Relaxed structures from a DFT study of interstitial Zn at the Al core of the 90° Shockley partial in AlAs (F-43m)

They can include metastable forms and reference structures, such as a clean host or a free molecule. Learned potentials proposed many of the starting structures, and made any amorphous part.

The defect in the dipole's cell (Al288As288Zn), relaxed in r2SCAN:
577
Lattice="19.6482 -19.728 0.0167 22.0094 19.728 -0.0284 0 0 16.0645" pbc="T T T"
As 10.981 -10.285 0.013
As 17.972 -10.271 0.008
As 24.889 -10.236 0.007
Al 20.294 -9.447 0.009
As 20.339 -6.988 0.013
As 27.227 -6.994 0.015
Al 15.717 -6.166 0.002
Al 22.659 -6.153 0.012
Al 29.537 -6.201 0.029
Al 8.604 -6.143 0.007
As 29.59 -3.757 0.035
As 8.51 -3.676 0.005
As 15.857 -3.704 -0.002
As 22.786 -3.697 0.017
Al 18.225 -2.878 0.008
Al 25.11 -2.855 0.004
As 3.406 -0.424 0.032
As 18.596 -0.435 -0.002
As 25.434 -0.41 0.009
Al 20.918 0.422 -0.005
As 28.191 2.834 0.01
As 35.467 2.832 0.004
As 21.198 2.874 0.007
As 14.398 3.025 -0.004
Al 23.535 3.708 0.006
Al 16.704 3.762 0.011
As 30.638 6.082 0.021
As 16.752 6.196 0.012
As 23.635 6.17 0.005
Al 32.97 6.942 -0.012
Al 19.055 7.003 0.006
Al 25.968 6.985 0.008
As 12.149 9.421 -0.006
As 19.064 9.451 0.002
As 25.996 9.452 -0.002
Al 14.454 10.222 0.022
Al 21.365 10.281 -0.006
Al 28.325 10.267 0.002
As 21.318 12.738 -0.018
As 28.295 12.739 -0.015
Al 16.718 13.485 -0.01
Al 23.623 13.562 -0.02
Al 30.594 3.576 0.057
As 14.428 12.661 0.053
Al 31.902 -3.03 0.185
Al 14.143 0.617 0.21
As 32.407 -0.621 0.653
Al 11.793 0.564 1.196
As 34.721 -0.617 1.729
As 12.26 -3.586 1.86
As 10.931 2.928 1.93
As 16.971 -16.845 2.003
Al 19.273 -16.011 2.011
As 19.164 -13.554 2.013
As 26.043 -13.499 1.993
Al 14.462 -12.774 2.013
Al 21.469 -12.727 2.014
As 14.469 -10.287 2.011
As 21.445 -10.271 2.016
As 28.331 -10.267 2.005
Al 16.805 -9.458 2.018
Al 30.65 -9.515 2.015
Al 9.823 -9.42 2.024
Al 23.749 -9.433 2.018
As 30.642 -7.091 2.02
As 16.854 -6.986 2.025
As 23.787 -6.982 2.02
As 9.839 -6.917 2.013
Al 19.194 -6.166 2.023
Al 26.099 -6.169 2.018
Al 12.191 -6.087 1.951
As 5.02 -3.674 2.015
As 19.329 -3.703 2.032
As 26.19 -3.715 2.016
Al 35.142 -3.037 1.99
Al 21.672 -2.861 2.023
Al 28.502 -2.917 2.026
Al 7.341 -2.818 2.039
Al 14.719 -2.846 1.992
As 28.766 -0.459 1.96
As 21.978 -0.409 2.03
Al 4.559 0.439 2.011
Al 17.595 0.407 2.043
Al 24.317 0.437 1.999
Al 39.351 0.432 1.973
As 4.192 2.884 1.99
As 17.775 2.866 2.018
As 24.677 2.885 2.021
Al 34.176 3.571 1.999
Al 20.085 3.706 2.02
Al 27.051 3.683 2.017
Al 6.434 3.794 1.95
Al 13.269 3.774 2.012
As 34.135 6.075 1.993
As 13.273 6.206 2.015
As 20.179 6.163 2.015
As 27.13 6.156 2.019
Al 29.482 6.944 2.031
Al 8.692 7.031 1.959
Al 15.598 6.976 2.018
Al 22.493 6.999 2.013
As 15.605 9.415 2.025
As 29.51 9.439 2.01
As 22.52 9.461 2.005
Al 17.905 10.245 2.012
Al 24.838 10.287 2.004
As 17.868 12.694 2.005
As 24.806 12.753 1.993
Al 20.156 13.541 1.995
Al 27.125 13.583 1.993
As 20.046 15.997 1.978
Al 22.325 16.845 1.976
As 22.019 19.302 1.986
Al 32.936 -6.308 2.104
As 6.938 -0.359 2.105
As 15.316 -0.443 2.067
As 31.744 2.763 2.118
As 32.892 -3.882 2.22
Al 31.025 0.385 2.4
Zn 9.986 0.892 3.105
As 11.927 -0.484 3.737
Al 35.74 0.407 3.823
Al 11.178 -2.863 3.944
As 38.131 -0.424 3.901
Al 27.7 0.406 3.946
As 20.43 -16.849 4.02
Al 22.716 -16.007 4.026
As 15.669 -13.57 4.016
As 22.616 -13.556 4.025
Al 17.991 -12.743 4.02
Al 24.905 -12.717 4.023
As 10.986 -10.281 4.028
As 17.975 -10.279 4.022
As 24.877 -10.274 4.025
Al 20.295 -9.453 4.024
Al 27.182 -9.48 4.018
Al 13.311 -9.417 4.012
As 20.343 -6.994 4.027
As 27.183 -7.048 4.026
As 13.337 -6.92 3.994
Al 29.502 -6.332 4.028
Al 22.66 -6.156 4.027
Al 15.7 -6.139 4.032
Al 8.678 -6.041 4.025
As 29.483 -3.919 4.016
As 36.288 -3.776 4.016
As 15.808 -3.666 4.046
As 22.786 -3.7 4.029
As 8.701 -3.505 4.023
Al 3.792 -2.873 4.018
Al 18.199 -2.862 4.041
Al 25.109 -2.871 4.024
As 3.458 -0.415 4.016
As 25.387 -0.417 4.018
Al 1.129 0.428 4.002
Al 14.217 0.428 4.046
As 28.202 2.84 4.046
As 14.342 2.878 4.004
As 21.204 2.878 4.033
As 35.446 2.852 3.982
As 7.496 3.111 4.023
Al 16.659 3.697 4.022
Al 23.537 3.718 4.027
Al 37.781 3.693 3.974
Al 9.808 3.864 3.994
As 16.725 6.145 4.023
As 23.644 6.182 4.023
As 9.845 6.278 3.977
Al 32.98 6.949 4.007
Al 12.159 7.03 4.022
Al 19.035 6.974 4.022
Al 25.977 7.004 4.021
As 19.056 9.426 4.016
As 12.149 9.456 4.024
As 26.018 9.479 4.012
Al 14.469 10.205 4.04
Al 21.359 10.268 4.014
Al 28.35 10.311 4.01
As 21.319 12.726 4.003
As 28.354 12.805 3.999
Al 16.724 13.499 4.015
Al 23.622 13.556 4
As 23.504 16.016 3.987
Al 18.881 16.85 3.968
As 18.574 -0.417 4.109
Al 20.911 0.426 4.066
Al 30.617 3.612 4.119
As 30.64 6.103 4.064
As 14.454 12.632 4.067
Al 31.703 -3.053 4.218
Al 7.807 0.707 4.179
As 31.18 -0.635 4.725
Al 10.601 0.593 5.583
As 28.904 -0.612 5.819
As 34.843 -0.485 5.855
Al 39.296 0.418 5.925
As 16.948 -16.854 6.014
Al 19.261 -16.024 6.027
As 19.155 -13.564 6.032
Al 14.503 -12.733 6.026
Al 21.463 -12.736 6.037
As 14.488 -10.257 6.017
As 21.438 -10.278 6.036
As 28.334 -10.256 6.032
Al 9.825 -9.418 6.036
Al 16.822 -9.447 6.03
Al 23.743 -9.443 6.034
As 16.871 -6.982 6.027
As 23.776 -6.994 6.038
As 9.838 -6.917 6.035
Al 19.208 -6.164 6.036
Al 26.089 -6.2 6.039
Al 12.191 -6.094 6.027
As 26.163 -3.752 6.039
As 5.016 -3.691 6.019
As 19.348 -3.706 6.038
As 12.259 -3.595 6.035
Al 28.479 -3.031 6.021
Al 21.692 -2.863 6.044
Al 35.129 -2.948 6.003
Al 7.335 -2.836 6.023
Al 4.503 0.438 6.044
Al 24.362 0.44 6.045
As 4.194 2.89 6.028
As 17.75 2.864 6.042
As 24.676 2.891 6.039
As 10.959 2.975 5.954
Al 13.279 3.75 6.017
Al 20.072 3.698 6.039
Al 27.035 3.701 6.033
Al 34.267 3.684 6.027
As 13.284 6.189 6.018
As 20.172 6.159 6.033
As 27.127 6.17 6.033
As 34.19 6.156 6.012
Al 8.698 7.04 6.01
Al 15.602 6.967 6.035
Al 22.489 6.993 6.031
Al 29.47 6.982 6.047
As 15.614 9.402 6.041
As 22.518 9.456 6.024
As 29.504 9.465 6.025
Al 17.912 10.237 6.023
Al 24.837 10.279 6.021
As 17.881 12.684 6.012
As 24.804 12.745 6.009
Al 20.16 13.553 6.006
Al 27.123 13.57 6.006
As 20.044 16.014 5.981
Al 22.326 16.857 5.989
As 22.01 19.316 5.966
As 26.043 -13.478 6.057
Al 30.649 -9.49 6.054
As 30.641 -7.06 6.058
Al 32.949 -6.306 6.083
As 32.916 -3.875 6.136
Al 14.682 -2.812 6.073
As 6.823 -0.398 6.095
As 22.039 -0.417 6.055
Al 17.404 0.418 6.104
As 31.939 2.827 6.127
Al 6.431 3.82 6.079
As 15.005 -0.36 6.207
Al 32.616 0.436 6.366
As 10.186 -0.443 7.747
Al 35.958 0.383 7.841
As 20.417 -16.853 8.039
As 15.671 -13.564 8.038
As 22.619 -13.552 8.046
Al 17.992 -12.737 8.043
As 10.987 -10.271 8.048
As 17.975 -10.271 8.042
As 24.889 -10.229 8.048
Al 13.322 -9.443 8.033
Al 20.297 -9.446 8.046
Al 27.202 -9.433 8.043
As 13.37 -6.964 8.015
As 20.346 -6.985 8.049
Al 15.722 -6.159 8.039
Al 8.606 -6.146 8.049
As 36.287 -3.802 7.992
As 15.861 -3.698 8.04
Al 3.811 -2.864 8.04
Al 10.846 -2.845 7.951
As 25.574 -0.414 7.986
As 38.271 -0.437 7.96
Al 1.104 0.42 8.031
Al 27.965 0.414 7.987
As 35.463 2.822 8.018
As 7.609 2.915 8.027
As 21.202 2.876 8.048
As 28.243 2.862 8.014
As 14.403 3.015 8.039
Al 37.779 3.696 8.009
Al 9.863 3.796 8.002
Al 16.695 3.764 8.048
As 30.645 6.126 8.046
As 9.848 6.228 8.001
As 16.754 6.2 8.049
As 23.637 6.171 8.042
Al 12.157 7.005 8.032
Al 19.054 7.009 8.042
Al 25.971 6.982 8.047
Al 32.984 6.961 8.026
As 12.149 9.436 8.037
As 19.066 9.457 8.039
As 25.998 9.45 8.034
Al 14.465 10.201 8.047
Al 21.367 10.288 8.03
Al 28.325 10.27 8.039
As 21.323 12.747 8.02
As 28.296 12.742 8.022
Al 16.724 13.484 8.012
Al 23.629 13.57 8.017
As 23.514 16.031 8.002
Al 18.884 16.829 7.991
Al 22.704 -16.012 8.054
Al 24.898 -12.669 8.056
As 27.23 -6.988 8.05
Al 22.668 -6.15 8.052
Al 29.544 -6.201 8.066
As 8.516 -3.681 8.051
As 22.809 -3.69 8.053
As 29.605 -3.745 8.062
Al 18.229 -2.874 8.051
Al 25.142 -2.858 8.056
As 3.465 -0.41 8.077
As 18.603 -0.431 8.052
Al 20.932 0.422 8.053
Al 7.914 0.459 8.1
Al 30.636 3.64 8.092
Al 23.538 3.71 8.051
As 14.446 12.629 8.063
Al 31.933 -3.03 8.195
Al 13.988 0.617 8.298
As 32.486 -0.624 8.582
Al 11.67 0.616 9.416
As 34.781 -0.63 9.715
As 12.264 -3.589 9.902
As 16.957 -16.853 10.039
Al 19.261 -16.018 10.048
As 19.161 -13.559 10.049
As 26.054 -13.507 10.037
Al 14.464 -12.776 10.048
As 14.473 -10.287 10.046
As 28.331 -10.263 10.045
Al 12.191 -6.081 9.989
Al 35.141 -3.055 10.012
Al 14.711 -2.825 10.025
Al 24.448 0.417 10.037
Al 39.299 0.418 10.006
As 4.212 2.877 10.034
As 10.965 2.931 9.974
As 24.705 2.875 10.046
Al 34.166 3.564 10.031
Al 6.462 3.78 10.021
Al 13.232 3.81 10.022
As 27.144 6.14 10.047
As 34.143 6.073 10.023
As 20.178 6.166 10.049
Al 8.701 7.032 10.011
Al 22.492 7 10.049
As 29.512 9.442 10.046
As 22.52 9.463 10.04
Al 17.906 10.261 10.046
Al 24.838 10.287 10.039
As 17.862 12.711 10.04
As 24.807 12.754 10.028
Al 20.15 13.554 10.028
Al 27.126 13.586 10.033
As 20.032 16.01 10.011
Al 22.314 16.851 10.008
As 21.99 19.306 10
Al 21.467 -12.727 10.053
As 21.45 -10.269 10.052
Al 16.808 -9.455 10.052
Al 30.642 -9.495 10.06
Al 9.825 -9.417 10.063
Al 23.754 -9.424 10.06
As 30.632 -7.068 10.072
As 16.861 -6.983 10.058
As 23.8 -6.973 10.058
As 9.84 -6.916 10.053
Al 32.947 -6.35 10.103
Al 19.202 -6.161 10.058
Al 26.114 -6.153 10.061
As 5.028 -3.673 10.055
As 19.349 -3.698 10.066
As 26.231 -3.699 10.064
Al 21.699 -2.855 10.063
Al 28.554 -2.896 10.087
Al 7.348 -2.801 10.091
As 15.278 -0.427 10.1
As 22.07 -0.408 10.051
As 28.865 -0.445 10.056
Al 4.628 0.433 10.082
Al 17.557 0.411 10.076
As 31.747 2.798 10.118
As 17.768 2.869 10.053
Al 20.077 3.709 10.056
Al 27.08 3.66 10.064
As 13.293 6.238 10.05
Al 29.489 6.948 10.074
Al 15.607 6.995 10.056
As 15.611 9.431 10.064
As 32.918 -3.954 10.185
As 7.014 -0.346 10.207
Al 31.154 0.388 10.337
As 11.801 -0.4 11.716
As 38.074 -0.421 11.944
Al 35.594 0.333 11.91
Al 13.309 -9.418 12.045
As 13.337 -6.921 12.028
Al 3.78 -2.876 12.049
Al 11.192 -2.775 11.963
As 3.432 -0.422 12.034
Al 1.104 0.423 12.021
As 35.405 2.806 12.019
As 14.322 2.866 12.01
As 7.556 3.018 12.039
Al 16.627 3.691 12.049
Al 37.74 3.66 12.01
Al 9.852 3.799 11.997
As 9.854 6.237 12.006
As 23.65 6.173 12.05
Al 32.983 6.937 12.043
Al 12.151 7.032 12.05
Al 25.984 6.993 12.049
As 19.051 9.43 12.049
As 26.02 9.471 12.042
Al 21.353 10.27 12.046
Al 28.352 10.308 12.047
As 21.31 12.729 12.035
As 28.357 12.801 12.033
Al 23.613 13.556 12.032
As 23.491 16.015 12.017
Al 18.86 16.868 12.005
As 20.427 -16.849 12.051
Al 22.718 -16.01 12.057
As 15.656 -13.593 12.05
As 22.623 -13.554 12.057
Al 17.978 -12.753 12.053
Al 24.916 -12.711 12.058
As 10.988 -10.289 12.062
As 17.973 -10.286 12.055
As 24.893 -10.262 12.061
Al 20.294 -9.453 12.058
Al 27.198 -9.45 12.059
As 20.351 -6.992 12.06
As 27.217 -7.008 12.068
Al 29.524 -6.215 12.08
Al 15.698 -6.136 12.061
Al 22.671 -6.146 12.065
Al 8.678 -6.024 12.061
As 29.563 -3.786 12.103
As 36.266 -3.761 12.065
As 15.808 -3.666 12.071
As 22.818 -3.691 12.065
As 8.71 -3.498 12.065
Al 18.198 -2.86 12.065
Al 25.151 -2.853 12.083
As 32.291 -0.622 12.137
As 18.593 -0.418 12.111
As 25.514 -0.412 12.072
Al 14.097 0.398 12.064
Al 20.937 0.421 12.069
As 28.221 2.83 12.091
As 21.211 2.876 12.057
Al 23.551 3.706 12.055
As 16.722 6.145 12.059
As 30.647 6.092 12.097
Al 19.029 6.976 12.054
As 12.147 9.46 12.058
Al 14.464 10.218 12.079
As 14.441 12.644 12.107
Al 16.709 13.517 12.053
Al 31.842 -2.961 12.161
Al 27.899 0.357 12.185
Al 30.62 3.593 12.156
Al 8.031 0.619 12.296
Al 10.358 0.606 13.396
As 16.934 -16.862 14.047
As 14.481 -10.272 14.049
As 4.999 -3.708 14.046
Al 7.307 -2.824 14.046
Al 39.265 0.405 13.95
As 10.974 2.929 13.981
Al 13.258 3.739 14.015
As 34.175 6.114 14.049
As 13.288 6.182 14.042
Al 8.707 7.019 14.024
Al 24.834 10.271 14.048
As 17.868 12.69 14.047
As 24.795 12.735 14.037
Al 20.148 13.556 14.039
Al 27.113 13.561 14.033
As 20.027 16.015 14.015
Al 22.31 16.856 14.02
As 21.985 19.313 13.99
Al 19.245 -16.027 14.053
As 19.153 -13.565 14.061
As 26.054 -13.51 14.077
Al 14.485 -12.752 14.057
Al 21.461 -12.732 14.062
As 21.444 -10.273 14.066
As 28.339 -10.269 14.064
Al 16.814 -9.454 14.059
Al 30.646 -9.477 14.08
Al 9.824 -9.421 14.067
Al 23.75 -9.428 14.062
As 16.866 -6.988 14.056
As 23.796 -6.976 14.071
As 30.642 -7.046 14.089
As 9.838 -6.919 14.064
Al 32.942 -6.264 14.126
Al 19.204 -6.166 14.064
Al 26.111 -6.152 14.074
Al 12.185 -6.079 14.053
As 19.344 -3.708 14.06
As 26.236 -3.706 14.088
As 12.248 -3.581 14.056
Al 21.688 -2.864 14.065
Al 35.124 -2.909 14.07
Al 14.67 -2.82 14.097
Al 28.536 -2.806 14.097
As 29.131 -0.454 14.121
As 34.866 -0.461 14.067
As 6.732 -0.42 14.107
As 22.038 -0.419 14.066
Al 4.457 0.422 14.075
Al 17.418 0.416 14.101
Al 24.367 0.426 14.055
As 4.197 2.881 14.051
As 17.743 2.863 14.062
As 24.683 2.882 14.067
Al 34.224 3.625 14.064
Al 20.069 3.695 14.06
Al 27.047 3.696 14.073
Al 6.456 3.775 14.055
As 20.171 6.155 14.06
As 27.129 6.167 14.065
Al 15.596 6.976 14.065
Al 22.489 6.987 14.056
Al 29.476 6.964 14.083
As 15.607 9.415 14.082
As 22.515 9.449 14.051
As 29.507 9.453 14.059
Al 17.905 10.244 14.056
As 32.906 -3.839 14.177
As 15.031 -0.373 14.185
As 31.895 2.755 14.166
Al 32.434 0.308 14.323
As 10.193 -0.421 15.715
Al 27.799 0.37 15.942
As 13.364 -6.966 16.039
As 36.282 -3.803 16.044
Al 10.832 -2.817 15.966
As 38.304 -0.439 16.03
Al 36.005 0.402 15.975
As 7.582 2.882 16.048
Al 37.778 3.704 16.042
Al 9.819 3.766 15.951
As 9.848 6.2 16.033
Al 12.155 6.987 16.046
As 23.504 16.021 16.029
Al 18.882 16.825 16.038
As 20.411 -16.852 16.062
Al 22.698 -16.009 16.062
As 15.671 -13.559 16.069
As 22.616 -13.551 16.07
Al 17.991 -12.735 16.071
Al 24.898 -12.678 16.062
Al 13.314 -9.448 16.06
Al 27.201 -9.438 16.065
Al 3.798 -2.871 16.059
Al 1.07 0.418 16.054
Al 7.891 0.417 16.059
